| Crystal | Space group | System | Method | Remark | Result |
|---|---|---|---|---|---|
| SiH2Cl adsorbed on Si-terminated tetragonal WSi2(112) precovered with 16.9 F per nm² | - | 1.24 nm² cell | rev-vdW-DF2 | the surface itself rearranges; the layer rearranges into a lower form than its reference; the layer has a lower arrangement that the search missed; may include a further rebuilding of the surface | q_ads (Bader) 0.35 e; adsorbate-induced work function change -0.54 eV; largest harmonic frequency of the adsorbed species 2208 1/cm |
| Si₂H₆ on C-type (bixbyite) In₂O₃(111) after fluorination to 3.4 bridging F per square nanometre | - | undissociated, 0.56 molecules/nm² | ωB97M-V//r2SCAN+rVV10 | not checked against measurements; at best metastable, as a reacted form is lower in r2SCAN+rVV10; a bond of the surface opens | E_ads (negative for stable adsorption) -0.65 eV |
| bare Pd(111) | - | ordered monolayer of the thiol C12H26S (R-SH → RS* + ½ H2, R = dodecyl) | r2SCAN+rVV10 on rev-vdW-DF2 geometries | not checked against measurements; r2SCAN+rVV10's magnetism here may be an artefact; a small difference, which magnifies errors | ΔE_rxn per additional molecule for a coverage change from 3.81 to 4.36 nm⁻² (exothermic if negative) -2.0 eV; ΔE_rxn per additional molecule for a coverage change from 4.36 to 5.09 nm⁻² (exothermic if negative) -1.0 eV |
| rutile SnO₂ | No. 136 | Ta-on-Sn substitution next to the Sn vacancy, charge -2, spin 1/2, about C1 symmetry, nucleus: Sn with 6 O at 1.93 to 2.12 Å, 2.1 Å from the atom with the most spin | PBEsol on HSE06 geometries | - | site spin magnetisation (Voronoi-cell integration) -0.006 electrons |
| GaSb | No. 216 | knocked-on antimony atom, PKA bonded to 4 Ga, 144-atom supercell, T = 0 K, recoil about 3° off [1̄1̄1̄] and 3° from the direction to a bonded neighbor, impact parameter 0.1 Å with the Ga atom 2.6 Å ahead, single trajectory at a PKA energy of 8.29 eV | r2SCAN meta-GGA | not checked against measurements | total formation energy of the relaxed residual defects 4.07 eV |
| ZrN | No. 225 | interstitial Sb | RPBE on r2SCAN geometries | not checked against measurements; it pushes an atom of N off its site | dissolution energy of Sb, referenced to bulk Sb 11.47 eV |
| amorphous GaZnO_x (Ga/Zn = 5/1) | - | O atom (neighbours Ga at 1.86 Å (which has 4 O), Ga at 1.96 Å (4 O), Zn at 2.06 Å (5 O), Ga at 2.13 Å (6 O); 2.61 Å from the defect) at an O vacancy holding one H (charge +1; as H on metal; the missing O was bonded to 3 Ga; nearest metals Ga at 1.8 Å, Ga at 2.1 Å, Ga at 2.9 Å, Ga at 3.1 Å and Ga at 3.7 Å) | HSE06 on r2SCAN geometries | such values missed their lab check; a learned potential made the glass; includes a lasting rearrangement of the glass | ¹⁷O quadrupolar coupling constant C_Q 3.00 MHz; EFG tensor asymmetry 0.49 |
| amorphous phase of In-Ga-Zn-O with 3:1:1 cation stoichiometry | - | O atom (bonded to 2 In and 2 Ga; 3.50 Å from the defect) at an O vacancy (charge +2; the missing O was bonded to 2 In and 2 Zn; nearest metals In at 2.0 Å, In at 2.2 Å, Zn at 2.6 Å, Zn at 2.9 Å and Zn at 3.1 Å) | r2SCAN meta-GGA | not checked against measurements; a learned potential made the glass; includes a lasting rearrangement of the glass; without the cell's charged background, about 0.2 eV higher per unit of positive charge; with the core hole its sign may differ | initial-state O 1s core-level binding energy shift relative to the O average in the defect-free film -0.11 eV; O 1s binding energy shift without final-state effects, relative to the same atom in the absence of the defect 0.25 eV |
| amorphous InZnO_x (In/Zn = 1/5) | - | Zn atom (bonded to 4 O; 3.19 Å from the defect) at interstitial H (charge -1; as H on metal; nearest metals Zn at 1.7 Å, Zn at 1.7 Å, Zn at 1.9 Å, Zn at 3.1 Å and Zn at 3.2 Å) | HSE06 on r2SCAN geometries | such values missed their lab check; a learned potential made the glass; usually not the lowest form at this charge | ⁶⁷Zn NMR quadrupolar coupling parameter C_Q 9.0 MHz |
| bare Mo(110) | - | Si atom (bonded to 2 F, and to 3 Mo of the surface) of intact adsorbed SiF2, coverage 0.89 per nm² | r2SCAN ΔSCF on r2SCAN+rVV10 geometries | its lab check passed, but had no case like this | Si 2p3/2 core-level binding energy relative to EF (calibrated against one experimental peak) 100.45 eV |
| amorphous HfO₂ surface at a coverage of 6.7 OH per nm² | - | C atom (bonded to 3 H and Si; one of 3 alike) of intact adsorbed SiMe3F, at a coverage of 0.84/nm² | r2SCAN ΔSCF on r2SCAN+rVV10 geometries | its lab check passed, but had no case like this; one small patch, and a learned potential made the glass | C 1s core-level binding energy (CLBE, from the surface's pre-adsorption vacuum level, aligned to one measured peak) 289.30 eV |
| bare Al(111) | - | surface Al atom (bonded to 6 Al, and to F of the adsorbate; 0.4 Å above the adsorbate-free surface's top heavy atom) beside reacted hexafluorobutadiene (split into 2 × F (on Al) and C4F4 (on Al)), coverage 0.91 per nm² | r2SCAN+rVV10 | other products may be lower | shortest Al–Al bond 2.78 Å; d_max(Al–Al) 2.90 Å; Al–F(ads) bond length 1.67 Å |
| SnF₄ (001) surface | - | ligand transfer F* + Ga(CH3)3 → CH3* + GaF(CH3)2, which hands CH3 to a top Sn atom (originally bonded to 6 F), 1.65 nm^2 surface supercell | RPBE//r2SCAN+rVV10 | not checked against measurements; its electronic state is in doubt | reactant adsorption energy before reaction (negative means binding) 0.42 eV |
| the aqueous cleavage of the In-O bond of In(OH)2(H2O)-OSn(OH)3 (a cluster model of an oxide of In, Ga, Zn or Sn, such as IGZO or ITO) by water | - | 3 further explicit waters, in pure water, hydrolysis | B3LYP-D4/C-PCM | this method missed its lab check; the metal has fewer neighbors than in many solids, so may react far more easily than its film; the metal may hold too few waters; ωB97M-V's barriers on metals are below measured ones; forms with a further bridge, which can be much lower, were left out | Gibbs free energy rise ΔG (25 °C, between the two barrier-defining points of ωB97M-V) 44.1 kJ/mol |
| amorphous InGaO_x (In/Ga = 1/2) | - | O atom (neighbours Ga at 1.80 Å (which has 4 O), Ga at 1.90 Å (4 O), In at 2.20 Å (5 O); 2.41 Å from the defect) at interstitial H (charge -1; as H on metal; nearest metals Ga at 1.7 Å, In at 1.9 Å, In at 2.4 Å, Ga at 2.9 Å and Ga at 3.4 Å) | r2SCAN ΔSCF | not checked against measurements; a learned potential made the glass; usually not the lowest form at this charge; without the cell's charged background, about 0.2 eV higher per unit of positive charge | core-electron binding energy shift ΔCEBE of O 1s from the O mean in the defect-free film -0.56 eV |
| the aqueous reaction H2O2 + AlCl2(SbH2)(H2O) → H2O + AlCl2(OSbH2)(H2O) | - | undissociated molecules at 1 mol/L in pure water, no explicit solvent | ωB97M-V/C-PCM//B3LYP-D4 | checked against only a few measurements | reaction free energy at 25 °C -422.6 kJ/mol |
| gaseous SeCl(OtBu)⁺ | - | doublet, cation of: (tert-butoxo)chloroselenium | ωB97X-D3(BJ) | the ion is at best metastable | zero-point energy EZP 3.472 eV |
| C-type Y₂O₃ | - | Cu-on-Y substitution, charge +2, spin 1, on the Y site with 6 O at a mean 2.28 Å, about C1 symmetry, nucleus: O with 1 Cu at 1.89 Å and 3 Y at 2.35 to 2.77 Å, 3.0 Å from the atom with the most spin | r2SCAN on HSE06 geometries | a lower, rearranged state exists | nuclear quadrupole coupling constant of ¹⁷O -7.65 MHz; site spin magnetisation (Voronoi-cell integration) 0.055 electrons |
| zinc-blende GaAs | - | As antisite on the Ga site next to a Ga antisite on the As site, charge +1, spin 1/2, about Cs symmetry, nucleus: As with 4 Ga at 2.45 to 2.46 Å, 3.97 Å from the atom with the most spin, mean of 2 alike | DD-PBE0 on HSE06 geometries | probably depends on the cell's size; sensitive to the k-mesh; the isotropic part lacks core polarization | ⁷⁵As isotropic hyperfine coupling constant a_iso 4.22 MHz; axial component T of the As-75 hyperfine tensor (A∥ = a_iso + 2T) 8.86 MHz |
| chlorinated α-Al2O3(0001), with 5.1 terminal Cl and 5.1 bridging OH per nm² | - | etch step *AlCl + *OH + HF(g) → *AlCl-F + H2O(g) (HF turning OH into H2O), 1.37 nm² cell | r2SCAN+rVV10 | - | change in outward dipole moment per cell after the reaction step and removal of any gaseous product, relative to the surface before the step -0.05 e Å |
| β-Si₃N₄(0001) with NH₂ and NH coverages of 6.0 and 6.0 nm⁻² | - | band of the antisymmetric N-H stretch of weakly hydrogen-bonded NH2 bonded to Si (4 modes per cell) at the reacting site before the step Ru(chd)(CO)3 → Ru(chd)(CO)2* + CO (chd = 1,3-cyclohexadiene), supercell cross-section 1.5 nm² | r2SCAN+rVV10 | such values missed their lab check in r2SCAN+rVV10; rough for a hydrogen-bonded group | anharmonic wavenumber estimated from a Morse potential 3441 1/cm |
| adsorbed Cr atom (Cr_ad) on free-standing monolayer 1T-SnS₂ | - | - | HSE06 hybrid DFT | the adatom has sunk in, nearly as a split interstitial; such values missed their lab check | (+/0) level relative to the valence band maximum 1.34 eV; (+/0) level's depth below the conduction band minimum 1.18 eV; (+1/0) transition level referenced to vacuum -6.10 eV |
| wurtzite AlN | - | Ge-on-Al substitution next to the Al vacancy, charge -1, spin 1/2, about Cs symmetry, nucleus: N with 3 Al at 1.79 to 1.80 Å, 3.4 Å from the atom with the most spin, mean of 2 alike | DD-PBE0 on HSE06 geometries | - | ¹⁴N Fermi contact hyperfine constant 3.72 MHz; ¹⁴N dipolar HFCC A_dip (A∥ = A_iso + 2A_dip) 2.04 MHz; site spin magnetisation (Voronoi-cell integration) 0.038 electrons |
| (2×2)-O_hcp/Ru(0001) at θ_O = 0.25 | - | F atom (in F5W; bonded to W; F-W 1.87 Å) of the adsorbed product of the step WF6 → WF5* + F*, at a coverage of 0.99/nm² | RPBE ΔSCF on r2SCAN+rVV10 geometries | its lab check passed, but had no case like this; the product may have lower forms | F 1s core-level binding energy relative to EF (calibrated against one experimental peak) 684.14 eV |
| SiHCl2 adsorbed on Si-terminated TaSi2(10-12) precovered with 3.9 N(CH3)2 per nm² | - | 1.53 nm² cell | RPBE//rev-vdW-DF2 | the same calculation in rev-vdW-DF2 missed its lab check on clean surfaces; the layer rearranges into a higher form than its reference, and a lower one may exist | formation energy E_f with respect to gaseous HCl, SiH₄ and H₂ -0.02 eV |
| rock-salt MgO | - | Li-on-Mg substitution next to a Na-on-Mg substitution, charge -1, spin 1/2, about Cs symmetry, nucleus: Mg with 6 O at 2.03 to 2.14 Å, 2.03 Å from the atom with the most spin | r2SCAN on HSE06 geometries | HSE06, which gave the structure, may spread the hole too far | ²⁵Mg NQCC 3.02 MHz; site spin magnetisation (Voronoi-cell integration) -0.003 electrons |
| InGaZnO₄ | No. 10 | W-on-In substitution next to a Zn antisite on the Ga site, Ga and Zn ordered in rows, charge 0, spin 1, on the In site with 6 O at a mean 2.19 Å, about Cs symmetry, nucleus: Zn with 4 O at 1.93 to 2.05 Å, 3.56 Å from the atom with the most spin, mean of 2 alike | HSE06 hybrid DFT | sensitive to the k-mesh; the isotropic part lacks core polarization | ⁶⁷Zn Fermi contact parameter a 2.68 MHz; ⁶⁷Zn dipolar hyperfine coupling T (A∥ = a_iso + 2T) 0.18 MHz |
| zinc-blende InSb | - | interstitial Pt, growth conditions chosen to minimise the dopant's formation energy, Pt chemical potential -1.27 eV referenced to the element | r2SCAN+rVV10 with HSE06 band edges | an unsure finite-size correction; a lower state may be missing; the defect may not keep this charge in a larger cell; not checked against measurements | formation energy at the VBM for charge state +3 3.09 eV; formation energy at the VBM for charge state +2 2.47 eV; formation energy at the VBM for charge state +1 2.31 eV |
| BeO | P63mc | (10-10) surface, wurtzite structure, 18.7 Å slab, relaxed in the 1×1 cell, cut between atomic planes 1.56 Å apart, with Be and O outermost on both sides, for the outermost O atom | r2SCAN meta-GGA | - | vertical shift from the bulk lattice site (positive towards the vacuum) -0.05 Å; magnitude of the lateral shift from the unrelaxed bulk position 0.40 Å; net Bader charge -1.71 e; shortest oxygen-beryllium distance 1.487 Å |
| MgZnO2 | Pmc21 | Ni on Mg's site, an ordered alloy, with the pure elements as reservoirs | HSE06 hybrid DFT | a hybrid suits this metal reservoir poorly; not checked against measurements | defect formation enthalpy with the Fermi energy at midgap 3.17 eV; thermodynamically stable charge state at EF = E_VBM + Eg/2 0.00 e; formation energy at the VBM for charge state +1 1.62 eV; formation energy at the VBM for charge state 0 3.17 eV |
| the gas-phase dissociative ionization e⁻ + InCl2(NEtMe) → InCl(NEtMe) + Cl⁺ + 2 e⁻ | - | - | CCSD(T)//ωB97X-D3(BJ) | not checked against measurements | thermodynamic threshold energy at 0 K 16.65 eV |
| gas-phase reaction e + SnF₄(AsH₃) → SnF₃(AsH₃) + F⁺ + 2e | - | - | CCSD(T)//ωB97X-D3(BJ) | not checked against measurements | thermodynamic threshold energy at 0 K 22.10 eV |